Relaxed structures from a DFT study of these cases:
- C on O's site with added H near the interface of amorphous Al2O3 on bixbyite In2O3(001)
- C on O's site near the interface of amorphous Al2O3 on bixbyite In2O3(001)

They can include metastable forms and reference structures, such as a clean host or a free molecule. Learned potentials proposed many of the starting structures, and made any amorphous part.

A periodic cell (Al44CHIn48O137, charge +1), relaxed in HSE06:
231
Lattice="10.1571 0 0 0 10.1571 0 0 0 26.5713" pbc="T T T"
O 1.572 1.092 0.018
O 6.522 3.992 0.171
O 1.946 4.493 0.194
O 3.872 9.441 0.351
In 2.672 7.735 0.925
In 0.101 4.944 1.021
In 7.882 2.672 1.14
In 7.607 7.724 1.147
In 0.216 9.798 1.084
In 2.722 2.803 1.197
In 5.321 5.404 1.206
In 5.281 0.541 1.253
O 9.319 1.216 2.105
O 1.2 6.406 2.126
O 6.321 9.075 2.134
O 4.205 4.02 2.231
O 4.006 6.77 2.31
O 1.727 9.133 2.415
O 3.671 1.333 2.54
O 8.777 4.125 2.474
O 6.779 6.309 2.506
O 9.079 8.635 2.474
O 6.507 1.707 2.634
O 1.4 3.615 2.659
In 7.838 0.107 3.315
In 2.664 5.228 3.288
In 0.504 7.74 3.63
In 5.529 7.736 3.64
In 4.93 2.671 3.742
In 10.007 2.665 3.652
In 2.683 0.145 3.964
In 7.816 5.216 4.025
O 4.038 8.723 4.74
O 1.377 1.698 4.819
O 6.465 3.675 4.811
O 9.134 6.795 4.791
O 6.816 9.178 4.848
O 8.774 1.261 4.857
O 3.682 4.139 4.899
O 1.761 6.35 4.865
O 9.236 4.027 5.241
O 6.353 6.436 5.221
O 1.285 9.104 5.197
O 4.126 1.331 5.269
In 0.189 0.496 6.188
In 2.719 2.705 6.196
In 7.813 2.692 6.185
In 5.253 4.9 6.202
In 0.193 5.578 6.184
In 2.712 7.78 6.178
In 7.789 7.773 6.179
In 5.266 9.966 6.173
O 6.384 1.358 7.162
O 1.306 4.054 7.191
O 4.145 6.45 7.18
O 9.224 9.121 7.156
O 6.847 4.127 7.534
O 8.786 6.369 7.539
O 3.691 9.203 7.53
O 1.749 1.29 7.564
O 9.151 1.733 7.621
O 1.389 6.82 7.618
O 6.459 8.76 7.611
O 4.066 3.683 7.652
In 7.805 0.169 8.355
In 2.731 5.265 8.379
In 0.53 2.711 8.719
In 5.636 2.715 8.711
In 4.917 7.803 8.711
In 10.017 7.796 8.705
In 2.727 0.179 9.063
In 7.836 5.238 9.05
O 6.481 6.826 9.806
O 6.873 1.296 9.921
O 4.089 1.747 9.853
O 9.179 3.675 9.875
O 1.751 4.183 9.945
O 3.691 6.401 9.949
O 1.384 8.772 9.867
O 8.788 9.226 9.905
O 1.308 1.392 10.328
O 6.433 4.055 10.28
O 9.279 6.44 10.296
O 4.134 9.169 10.305
In 5.294 0.543 11.222
In 2.753 2.783 11.206
In 5.312 5.612 11.195
In 7.845 7.783 11.21
In 0.155 10.018 11.245
In 7.842 2.722 11.264
In 0.203 4.903 11.288
In 2.736 7.831 11.262
O 4.189 4.116 12.141
O 6.379 9.122 12.153
O 9.241 1.383 12.391
O 1.325 6.456 12.351
O 6.93 6.31 12.529
O 3.705 1.452 12.632
O 6.483 1.784 12.637
O 8.82 4.127 12.639
O 9.176 8.772 12.641
O 1.676 9.225 12.623
O 1.427 3.649 12.732
O 4.104 6.934 12.705
In 7.751 0.115 13.369
In 2.792 5.284 13.405
In 5.765 7.623 13.733
In 4.985 2.799 13.776
In 0.55 7.778 13.836
In 2.588 0.379 13.947
In 10.033 2.786 13.9
In 7.979 5.297 14.175
O 3.872 4.234 14.816
O 9.008 7.048 14.814
O 6.941 8.945 14.814
H 3.762 8.365 14.96
O 0.991 1.329 15.094
O 6.667 3.501 15.087
O 5.46 1.195 15.243
O 8.503 1.181 15.227
O 6.236 6.123 15.209
O 9.39 4.188 15.347
O 2.14 6.165 15.284
C 3.18 9.165 15.451
O 1.797 8.671 15.587
Al 6.981 1.894 15.813
Al 8.037 8.103 15.88
Al 9.909 0.507 16.181
Al 6.016 4.717 16.237
Al 3.086 4.902 16.306
Al 4.379 0.337 16.404
O 1.586 3.892 16.482
O 9.287 9.096 16.715
Al 0.041 4.787 16.793
Al 1.764 7.229 16.783
O 3.472 1.698 17.015
Al 1.839 2.253 17.09
O 4.627 4.18 17.169
O 0.123 6.521 17.215
O 7.169 7.684 17.348
O 7.466 4.871 17.356
O 0.492 1.211 17.634
O 7.213 2.051 17.559
O 5.56 9.938 17.565
O 2.948 6.149 17.661
O 1.405 8.5 18.076
Al 9.827 8.15 18.33
Al 7.942 3.465 18.419
O 9.711 3.987 18.408
Al 7.532 6.315 18.372
Al 4.04 3.12 18.51
Al 5.843 8.352 18.512
O 2.252 2.955 18.724
Al 6.426 0.831 18.77
O 4.133 8.135 18.953
O 6.024 6.522 19.212
Al 0.653 0.746 19.385
O 4.939 1.807 19.434
Al 3.649 6.346 19.365
O 8.816 6.97 19.435
Al 2.553 8.752 19.365
Al 0.946 3.674 19.63
O 6.769 9.391 19.593
O 9.636 9.555 19.576
O 6.867 3.905 19.7
O 4.167 4.538 19.686
O 2.354 0.289 19.797
O 7.619 1.432 20.039
O 2.152 7.266 20.204
O 0.161 2.209 20.282
Al 5.874 5.274 20.56
O 1.773 4.778 20.711
Al 8.153 9.867 20.676
Al 3.901 1.022 20.823
Al 6.445 2.57 20.931
O 4.357 6.339 21.171
Al 8.475 6.824 21.247
Al 3.601 4.208 21.493
O 3.052 2.43 21.559
Al 1.528 6.34 21.556
Al 9.269 2.28 21.747
O 7.233 5.703 21.661
O 5.516 1.214 21.769
O 5.412 3.938 21.779
O 7.824 8.402 21.802
O 3.691 9.484 21.766
O 9.963 6.188 21.997
O 9.122 0.527 22.056
O 7.738 2.982 22.104
Al 3.996 7.719 22.213
O 0.191 3.4 22.633
O 2.373 7.315 22.812
O 1.451 0.924 22.946
Al 1.885 2.803 22.948
Al 6.872 4.252 23.078
O 2.792 4.46 23.087
Al 2.904 10.132 23.212
Al 10.138 0.036 23.425
Al 9.925 4.992 23.406
Al 6.904 8.325 23.367
Al 5.694 1.194 23.511
O 5.195 7.769 23.514
O 0.105 8.53 23.95
O 6.872 10.037 24.011
O 4.073 0.9 24.134
O 8.386 4.712 24.131
O 6.129 2.745 24.176
O 6.086 5.419 24.153
O 7.932 7.408 24.434
O 0.891 5.827 24.512
Al 1.748 7.648 24.541
O 1.703 2.977 24.712
O 2.479 9.311 24.654
O 9.476 1.014 24.802
Al 4.83 6.368 24.931
Al 2.408 4.749 25.033
Al 7.471 5.828 25.239
Al 7.907 0.337 25.404
O 3.149 6.812 25.414
Al 9.436 7.779 25.405
Al 0.456 2.176 25.635
Al 5.309 3.239 25.646
O 4.196 4.614 25.551
Al 3.208 0.435 25.763
O 6.053 6.738 26.293
O 0.873 8.037 26.321
O 8.608 9.14 26.333
O 4.223 1.967 26.444
O 6.929 1.169 26.535
O 8.795 6.335 26.517
O 9.576 3.188 26.566

A periodic cell (Al44CHIn48O137, charge +1), relaxed in HSE06:
231
Lattice="10.1571 0 0 0 10.1571 0 0 0 26.5713" pbc="T T T"
O 6.456 4.01 0.182
O 1.963 4.524 0.28
O 3.877 9.504 0.363
In 2.683 7.802 0.961
In 7.878 2.703 1.121
In 0.088 4.965 1.092
In 7.618 7.774 1.149
In 0.217 9.862 1.083
In 5.299 0.588 1.248
In 2.714 2.803 1.249
In 5.356 5.448 1.268
O 9.31 1.257 2.106
O 1.192 6.445 2.148
O 6.314 9.105 2.132
O 4.192 4.06 2.248
O 4.004 6.805 2.328
O 1.71 9.181 2.42
O 8.74 4.144 2.485
O 6.795 6.359 2.527
O 9.073 8.681 2.479
O 3.659 1.349 2.555
O 6.496 1.74 2.63
O 1.367 3.637 2.689
In 7.815 0.131 3.326
In 2.645 5.252 3.315
In 0.466 7.762 3.648
In 9.97 2.682 3.685
In 5.513 7.773 3.663
In 4.903 2.681 3.762
In 2.655 0.159 3.991
In 7.777 5.226 4.057
O 1.33 1.694 4.84
O 6.425 3.681 4.827
O 9.091 6.808 4.805
O 3.991 8.724 4.76
O 8.731 1.273 4.869
O 3.637 4.131 4.913
O 1.709 6.352 4.882
O 6.776 9.193 4.856
O 6.301 6.436 5.231
O 1.237 9.108 5.206
O 4.081 1.332 5.282
O 9.182 4.03 5.261
In 0.128 0.483 6.212
In 2.663 2.696 6.219
In 7.752 2.689 6.219
In 5.196 4.896 6.226
In 0.132 5.584 6.214
In 2.647 7.771 6.204
In 7.731 7.773 6.201
In 5.204 9.956 6.201
O 6.315 1.349 7.18
O 1.238 4.039 7.2
O 4.064 6.426 7.178
O 9.16 9.109 7.179
O 3.611 9.189 7.549
O 1.684 1.269 7.592
O 9.084 1.71 7.633
O 6.76 4.108 7.554
O 8.7 6.351 7.553
O 6.378 8.739 7.62
O 3.992 3.65 7.674
O 1.304 6.815 7.65
In 7.724 0.152 8.384
In 2.646 5.226 8.406
In 0.46 2.684 8.739
In 4.827 7.77 8.726
In 5.534 2.685 8.754
In 9.908 7.766 8.757
In 2.633 0.138 9.099
In 7.723 5.232 9.073
O 6.364 6.798 9.831
O 6.753 1.267 9.933
O 3.979 1.699 9.932
O 9.069 3.635 9.855
O 3.597 6.358 9.921
O 1.277 8.738 9.939
O 8.676 9.195 9.926
O 1.667 4.098 9.969
O 6.322 4.045 10.295
O 9.136 6.414 10.327
O 4.029 9.125 10.32
O 1.205 1.331 10.364
In 5.168 0.501 11.286
In 2.631 2.66 11.31
In 7.724 2.698 11.261
In 0.087 4.842 11.255
In 5.188 5.573 11.254
In 2.649 7.775 11.272
In 7.66 7.77 11.259
In 0.051 9.983 11.293
O 4.081 3.981 12.153
O 6.238 9.119 12.211
O 1.2 6.373 12.282
O 9.111 1.35 12.392
O 6.366 1.787 12.631
O 8.699 4.114 12.611
O 6.723 6.361 12.618
O 3.942 6.78 12.616
O 9.047 8.746 12.613
O 1.316 3.596 12.75
O 1.597 9.15 12.789
O 3.571 1.276 12.87
In 7.611 0.116 13.401
In 2.671 5.215 13.38
In 0.369 7.664 13.681
In 4.888 2.748 13.816
In 9.907 2.745 13.883
In 5.414 7.707 13.924
In 7.855 5.323 14.131
In 2.494 0.184 14.288
O 3.902 4.322 14.791
O 8.98 7.001 14.818
O 6.955 8.982 14.866
O 0.859 1.257 15.078
O 6.656 3.599 15.075
O 5.623 1.259 15.246
O 8.488 1.274 15.218
O 9.36 4.215 15.284
O 1.896 5.999 15.285
O 6.258 6.213 15.321
O 2.475 8.505 15.446
C 3.973 8.592 15.42
Al 7.048 2.048 15.828
Al 8.027 8.085 15.87
Al 4.683 0.129 16.205
Al 9.795 0.554 16.207
O 3.207 1.125 16.221
H 4.352 7.895 16.183
Al 3.062 4.814 16.273
Al 6.029 4.777 16.265
O 1.614 3.753 16.393
Al 0.149 4.836 16.616
O 9.364 9.072 16.639
Al 1.845 7.221 16.685
Al 1.895 2.071 16.863
O 4.647 4.034 17.11
O 0.171 6.556 17.181
O 7.465 4.917 17.393
O 7.257 7.746 17.411
O 0.516 1.198 17.61
O 7.298 2.095 17.579
O 2.947 6.066 17.602
O 5.612 9.961 17.635
O 1.517 8.499 17.978
O 9.803 3.994 18.257
Al 9.935 8.12 18.281
Al 8.035 3.528 18.395
Al 7.662 6.363 18.391
O 2.474 2.787 18.499
Al 4.197 3.225 18.599
Al 5.906 8.335 18.602
Al 6.519 0.86 18.783
O 4.173 8.016 18.937
Al 0.735 0.736 19.337
Al 1.094 3.642 19.348
O 6.247 6.618 19.348
Al 2.626 8.742 19.325
O 5.012 1.833 19.399
Al 3.407 6.246 19.404
O 8.972 6.964 19.443
O 9.716 9.55 19.519
O 6.979 3.929 19.725
O 4.33 4.598 19.662
O 6.812 9.443 19.654
O 2.444 0.288 19.756
O 7.739 1.466 20.063
O 0.304 2.254 20.177
O 1.912 4.927 20.214
O 2.155 7.356 20.285
Al 5.995 5.355 20.585
Al 8.263 9.851 20.665
Al 3.961 1.048 20.803
Al 6.536 2.609 20.944
O 4.341 6.315 21.192
Al 8.625 6.812 21.249
Al 3.744 4.272 21.428
O 3.134 2.517 21.514
Al 9.301 2.303 21.593
Al 1.707 6.195 21.631
O 5.565 1.276 21.75
O 7.354 5.717 21.716
O 5.497 3.992 21.788
O 7.952 8.397 21.798
O 3.765 9.545 21.769
O 9.25 0.555 21.988
O 10.102 6.146 21.999
O 7.797 2.976 22.134
Al 4.027 7.76 22.193
O 0.185 3.429 22.514
O 2.53 4.715 22.66
Al 1.865 2.904 22.824
O 2.44 7.388 22.853
O 1.535 1.016 22.953
Al 6.974 4.277 23.102
Al 2.973 0.033 23.214
Al 6.98 8.338 23.337
Al 0.052 0.111 23.409
Al 10.003 4.997 23.408
Al 5.764 1.23 23.495
O 5.26 7.782 23.478
O 0.15 8.608 23.962
O 6.945 10.067 23.97
O 4.147 0.949 24.138
O 6.184 2.778 24.178
O 8.469 4.735 24.165
O 6.16 5.44 24.17
O 7.984 7.443 24.445
Al 1.792 7.733 24.539
O 1.684 3.2 24.601
O 0.904 5.911 24.56
O 2.528 9.383 24.658
O 9.521 1.094 24.772
Al 4.861 6.385 24.904
Al 2.356 4.91 25.183
Al 7.528 5.872 25.246
O 4.138 4.62 25.31
Al 7.96 0.385 25.378
Al 9.487 7.825 25.41
O 3.166 6.84 25.457
Al 0.495 2.294 25.577
Al 5.281 3.29 25.597
Al 3.245 0.503 25.762
O 6.054 6.746 26.299
O 0.912 8.112 26.334
O 8.648 9.192 26.326
O 4.228 2.03 26.446
O 1.606 1.205 26.533
O 6.96 1.187 26.519
O 8.818 6.385 26.544
O 9.597 3.245 26.565

A periodic cell (Al44CHIn48O137, net moment 1 μB), relaxed in HSE06:
231
Lattice="10.1571 0 0 0 10.1571 0 0 0 26.5713" pbc="T T T"
O 1.569 1.094 0.005
O 9.566 3.182 0.004
O 6.503 3.969 0.191
O 1.937 4.49 0.185
O 3.861 9.434 0.347
In 2.656 7.73 0.927
In 0.095 4.929 1.034
In 0.207 9.8 1.09
In 7.872 2.66 1.154
In 2.714 2.799 1.198
In 5.314 5.396 1.209
In 7.601 7.718 1.151
In 5.268 0.533 1.259
O 9.307 1.21 2.115
O 1.187 6.4 2.128
O 6.308 9.065 2.134
O 4.189 4.014 2.238
O 3.992 6.761 2.303
O 1.713 9.126 2.417
O 3.652 1.323 2.542
O 8.762 4.117 2.485
O 6.768 6.301 2.509
O 9.068 8.63 2.477
O 6.49 1.694 2.641
O 1.379 3.608 2.655
In 7.822 0.097 3.33
In 2.65 5.218 3.302
In 0.486 7.729 3.642
In 9.99 2.659 3.674
In 5.514 7.726 3.65
In 4.91 2.658 3.755
In 2.665 0.133 3.978
In 7.793 5.203 4.042
O 4.013 8.703 4.743
O 1.356 1.685 4.83
O 6.445 3.659 4.822
O 9.111 6.783 4.797
O 6.792 9.164 4.85
O 8.753 1.253 4.868
O 3.659 4.118 4.907
O 1.735 6.335 4.868
O 6.329 6.418 5.224
O 1.261 9.092 5.202
O 4.103 1.312 5.272
O 9.212 4.014 5.254
In 0.165 0.481 6.212
In 2.698 2.685 6.219
In 7.787 2.679 6.218
In 5.229 4.88 6.226
In 0.165 5.565 6.21
In 2.682 7.76 6.198
In 7.763 7.76 6.196
In 5.24 9.949 6.193
O 6.352 1.346 7.177
O 1.282 4.034 7.203
O 4.109 6.424 7.177
O 9.191 9.106 7.162
O 8.746 6.349 7.544
O 3.658 9.187 7.53
O 1.73 1.269 7.579
O 9.133 1.716 7.635
O 6.813 4.111 7.553
O 1.348 6.799 7.629
O 6.424 8.741 7.612
O 4.041 3.649 7.668
In 7.768 0.157 8.386
In 2.697 5.229 8.412
In 4.88 7.78 8.727
In 9.966 7.774 8.736
In 0.515 2.692 8.754
In 5.599 2.701 8.767
In 2.706 0.158 9.09
In 7.789 5.237 9.079
O 6.434 6.817 9.819
O 6.828 1.292 9.934
O 4.046 1.728 9.929
O 9.142 3.658 9.873
O 3.654 6.374 9.926
O 1.348 8.751 9.862
O 8.745 9.207 9.912
O 1.729 4.124 9.979
O 1.284 1.359 10.344
O 6.398 4.063 10.303
O 9.214 6.426 10.313
O 4.109 9.15 10.3
In 5.236 0.535 11.298
In 2.703 2.691 11.328
In 7.819 2.721 11.285
In 0.159 4.876 11.298
In 5.273 5.611 11.259
In 2.7 7.802 11.258
In 7.751 7.786 11.254
In 0.138 9.993 11.265
O 4.162 4.038 12.159
O 6.333 9.153 12.191
O 1.25 6.426 12.336
O 9.235 1.379 12.384
O 6.459 1.815 12.634
O 6.822 6.383 12.595
O 4.044 6.851 12.621
O 9.133 8.763 12.603
O 1.699 9.183 12.615
O 8.792 4.125 12.659
O 3.656 1.335 12.841
O 1.389 3.646 12.759
In 7.737 0.139 13.388
In 2.754 5.287 13.376
In 4.97 2.8 13.818
In 0.417 7.744 13.785
In 5.534 7.771 13.889
In 10.045 2.748 13.96
In 2.575 0.068 14.179
In 7.909 5.335 14.157
O 3.863 4.311 14.812
O 7.043 9.004 14.829
O 8.954 7.003 14.88
O 6.748 3.609 15.075
O 8.753 1.193 15.192
O 5.775 1.334 15.227
O 1.236 1.451 15.171
O 6.173 6.183 15.237
O 2.132 6.342 15.233
C 4.142 9.018 15.167
O 9.384 4.18 15.374
O 1.107 8.951 15.399
Al 7.287 2.037 15.784
Al 8.015 8.109 15.926
H 3.977 8.343 16.02
Al 0.04 0.208 16.118
Al 6.032 4.776 16.239
Al 4.694 0.485 16.286
Al 3.103 5.01 16.288
O 1.631 3.978 16.474
Al 1.682 7.335 16.679
O 3.552 1.67 16.841
Al 0.06 4.817 16.783
Al 1.889 2.229 16.882
O 9.149 9.1 16.905
O 4.639 4.224 17.157
O 0.142 6.547 17.246
O 7.056 7.669 17.34
O 7.478 4.914 17.375
O 0.614 1.134 17.571
O 7.34 2.109 17.556
O 2.982 6.277 17.593
O 5.65 10.015 17.578
O 1.435 8.588 17.976
Al 9.836 8.173 18.349
Al 7.999 3.529 18.426
O 9.759 4.017 18.403
Al 7.486 6.35 18.383
Al 4.074 3.155 18.482
Al 5.872 8.43 18.504
O 2.307 2.911 18.624
Al 6.537 0.887 18.754
O 4.172 8.204 18.935
O 5.982 6.537 19.241
Al 0.726 0.76 19.317
Al 3.728 6.393 19.301
Al 2.572 8.773 19.297
O 5.003 1.853 19.413
O 8.784 7.001 19.431
Al 1.018 3.651 19.555
O 6.839 9.431 19.588
O 9.732 9.553 19.631
O 6.904 3.936 19.71
O 4.179 4.561 19.663
O 2.42 0.297 19.778
O 7.687 1.467 20.064
O 2.153 7.285 20.12
O 0.215 2.207 20.238
Al 5.877 5.287 20.572
O 1.796 4.772 20.67
Al 8.218 9.877 20.68
Al 3.925 1.034 20.788
Al 6.454 2.591 20.918
O 4.337 6.35 21.165
Al 8.479 6.837 21.24
O 3.063 2.438 21.532
Al 3.594 4.228 21.465
Al 1.54 6.356 21.478
Al 9.269 2.292 21.673
O 7.23 5.729 21.676
O 5.529 1.23 21.754
O 5.413 3.952 21.772
O 7.846 8.416 21.806
O 3.722 9.494 21.77
O 9.981 6.195 21.958
O 9.137 0.552 22.062
O 7.746 2.999 22.099
Al 3.997 7.73 22.207
O 0.193 3.406 22.586
O 2.359 7.324 22.766
O 1.466 0.936 22.948
Al 1.882 2.812 22.922
Al 6.886 4.257 23.075
O 2.794 4.459 23.072
Al 2.921 10.148 23.198
Al 10.148 0.057 23.423
Al 9.942 4.997 23.368
Al 6.909 8.331 23.358
Al 5.702 1.203 23.497
O 5.202 7.761 23.508
O 0.108 8.546 23.948
O 6.873 10.042 24.006
O 4.082 0.911 24.133
O 8.406 4.73 24.116
O 6.138 2.747 24.176
O 6.098 5.413 24.16
O 7.936 7.421 24.433
O 0.889 5.841 24.492
Al 1.749 7.646 24.505
O 2.497 9.304 24.63
O 1.678 2.996 24.691
O 9.474 1.017 24.806
Al 4.834 6.359 24.926
Al 2.403 4.758 25.02
Al 7.487 5.841 25.226
Al 7.905 0.336 25.403
O 3.144 6.798 25.381
Al 9.445 7.787 25.403
O 4.194 4.606 25.544
Al 0.451 2.186 25.629
Al 5.305 3.23 25.646
Al 3.206 0.429 25.755
O 6.053 6.73 26.292
O 0.879 8.045 26.315
O 8.609 9.14 26.335
O 4.216 1.96 26.446
O 6.922 1.159 26.539
O 8.797 6.338 26.514

A periodic cell (Al44CHIn48O137, net moment 1 μB), relaxed in HSE06:
231
Lattice="10.1571 0 0 0 10.1571 0 0 0 26.5713" pbc="T T T"
O 9.584 3.238 0
O 6.45 4.007 0.178
O 1.947 4.503 0.261
O 3.874 9.498 0.365
In 2.682 7.788 0.959
In 7.872 2.699 1.129
In 0.089 4.961 1.09
In 0.216 9.848 1.083
In 2.714 2.801 1.248
In 7.616 7.768 1.156
In 5.294 0.582 1.256
In 5.357 5.446 1.275
O 9.315 1.25 2.106
O 1.201 6.438 2.144
O 6.317 9.102 2.138
O 4.196 4.053 2.246
O 4.011 6.802 2.335
O 1.719 9.177 2.419
O 8.746 4.139 2.487
O 6.802 6.351 2.531
O 9.081 8.674 2.482
O 3.667 1.35 2.557
O 6.502 1.737 2.636
O 1.375 3.639 2.688
In 7.829 0.131 3.333
In 2.658 5.249 3.322
In 9.986 2.677 3.689
In 0.487 7.764 3.654
In 5.53 7.768 3.674
In 4.919 2.685 3.77
In 2.674 0.158 3.997
In 7.8 5.227 4.066
O 1.357 1.701 4.839
O 6.451 3.681 4.829
O 9.117 6.807 4.802
O 4.015 8.729 4.757
O 8.756 1.274 4.87
O 3.664 4.136 4.915
O 1.736 6.36 4.878
O 6.799 9.19 4.857
O 6.331 6.438 5.235
O 1.265 9.111 5.208
O 4.109 1.333 5.281
O 9.213 4.033 5.26
In 0.166 0.494 6.224
In 2.697 2.7 6.231
In 7.788 2.693 6.231
In 5.231 4.897 6.241
In 0.168 5.583 6.221
In 2.683 7.775 6.213
In 7.766 7.777 6.21
In 5.239 9.965 6.211
O 6.355 1.356 7.181
O 1.278 4.043 7.205
O 4.106 6.435 7.18
O 9.195 9.117 7.169
O 8.744 6.357 7.547
O 3.656 9.198 7.541
O 1.73 1.276 7.588
O 9.132 1.723 7.637
O 6.809 4.118 7.555
O 1.346 6.811 7.637
O 6.421 8.75 7.62
O 4.04 3.657 7.674
In 7.77 0.162 8.399
In 2.69 5.234 8.422
In 4.877 7.783 8.741
In 0.514 2.694 8.766
In 5.586 2.695 8.774
In 9.964 7.779 8.752
In 2.696 0.155 9.106
In 7.787 5.235 9.085
O 6.429 6.807 9.818
O 6.811 1.282 9.935
O 4.036 1.718 9.935
O 9.13 3.652 9.87
O 3.646 6.375 9.923
O 1.345 8.748 9.884
O 8.747 9.205 9.917
O 1.725 4.115 9.981
O 6.388 4.052 10.295
O 9.21 6.421 10.314
O 4.101 9.143 10.311
O 1.273 1.351 10.355
In 5.22 0.522 11.317
In 2.695 2.67 11.346
In 7.798 2.704 11.284
In 0.152 4.868 11.299
In 5.254 5.581 11.25
In 2.696 7.801 11.284
In 7.748 7.779 11.254
In 0.141 9.985 11.296
O 4.157 4.002 12.166
O 6.331 9.133 12.187
O 1.24 6.416 12.341
O 9.2 1.361 12.377
O 6.438 1.798 12.639
O 8.77 4.109 12.638
O 6.815 6.358 12.581
O 4.035 6.802 12.6
O 9.125 8.752 12.61
O 1.369 3.635 12.749
O 1.705 9.18 12.661
O 3.643 1.296 12.864
In 7.708 0.116 13.41
In 2.745 5.26 13.372
In 0.414 7.739 13.789
In 4.941 2.742 13.859
In 10.008 2.718 13.925
In 5.553 7.705 13.864
In 7.897 5.306 14.145
In 2.591 0.061 14.275
O 3.837 4.273 14.811
O 7.04 8.951 14.841
O 8.95 6.976 14.862
O 1.105 1.398 15.094
O 6.72 3.55 15.095
C 4.161 8.839 15.13
O 8.703 1.136 15.203
O 5.794 1.235 15.223
O 6.191 6.128 15.237
O 2.123 6.289 15.247
O 9.344 4.149 15.335
O 1.112 8.898 15.444
Al 7.261 1.985 15.796
H 3.939 8.133 15.943
Al 8.013 8.06 15.94
Al 10.154 0.175 16.099
Al 4.727 0.289 16.216
Al 6.042 4.737 16.251
Al 3.054 4.944 16.281
O 3.386 1.357 16.402
O 1.589 3.897 16.422
Al 0.035 4.78 16.726
Al 1.639 7.292 16.678
Al 1.886 2.142 16.769
O 9.147 9.062 16.92
O 4.631 4.136 17.13
O 0.087 6.505 17.208
O 7.466 4.887 17.403
O 7.064 7.628 17.363
O 0.625 1.09 17.542
O 7.31 2.066 17.569
O 2.843 6.141 17.639
O 5.576 9.938 17.638
O 1.453 8.502 18.033
O 9.755 3.95 18.329
Al 7.992 3.487 18.423
Al 7.589 6.339 18.403
Al 9.854 8.16 18.374
O 2.417 2.823 18.505
Al 4.149 3.217 18.552
Al 5.863 8.319 18.596
Al 6.522 0.84 18.758
O 4.144 8.015 18.975
Al 0.757 0.73 19.284
O 5.006 1.845 19.398
Al 1.074 3.62 19.386
Al 3.366 6.242 19.398
O 6.209 6.611 19.404
Al 2.597 8.729 19.355
O 8.895 6.975 19.459
O 6.832 9.422 19.621
O 9.741 9.559 19.619
O 6.932 3.924 19.733
O 4.278 4.583 19.659
O 2.457 0.282 19.768
O 7.717 1.465 20.069
O 0.288 2.21 20.182
O 1.874 4.902 20.28
O 2.121 7.343 20.313
Al 5.94 5.331 20.6
Al 8.245 9.848 20.679
Al 3.929 1.041 20.786
Al 6.479 2.594 20.932
O 4.291 6.285 21.217
Al 8.565 6.799 21.263
Al 3.681 4.265 21.419
O 3.094 2.499 21.521
Al 9.252 2.282 21.574
O 5.529 1.25 21.749
O 7.306 5.695 21.74
Al 1.668 6.188 21.652
O 5.442 3.97 21.795
O 7.904 8.387 21.814
O 3.739 9.521 21.786
O 9.179 0.553 22.034
O 10.056 6.139 22.008
O 7.751 2.967 22.123
Al 3.991 7.74 22.201
O 0.144 3.409 22.506
O 2.497 4.694 22.706
Al 1.823 2.879 22.82
O 2.407 7.371 22.875
O 1.5 0.993 22.959
Al 6.94 4.264 23.094
Al 2.944 0.021 23.217
Al 0.016 0.101 23.418
Al 9.968 4.976 23.406
Al 6.945 8.323 23.352
Al 5.735 1.216 23.492
O 5.227 7.758 23.492
O 0.124 8.598 23.972
O 6.906 10.049 23.991
O 4.118 0.94 24.141
O 6.163 2.757 24.182
O 8.44 4.713 24.171
O 6.133 5.416 24.185
O 7.957 7.423 24.452
O 1.649 3.169 24.6
O 0.869 5.894 24.567
Al 1.769 7.725 24.554
O 2.506 9.374 24.669
O 9.499 1.075 24.797
Al 4.836 6.373 24.907
Al 2.328 4.878 25.152
O 4.111 4.607 25.309
Al 7.504 5.848 25.254
Al 7.934 0.369 25.388
Al 9.463 7.806 25.411
O 3.146 6.835 25.47
Al 0.475 2.274 25.59
Al 5.266 3.29 25.594
Al 3.234 0.494 25.765
O 6.034 6.738 26.303
O 0.891 8.099 26.341
O 8.626 9.173 26.33
O 4.221 2.024 26.448
O 1.596 1.193 26.544
O 6.952 1.179 26.535
O 8.801 6.368 26.549
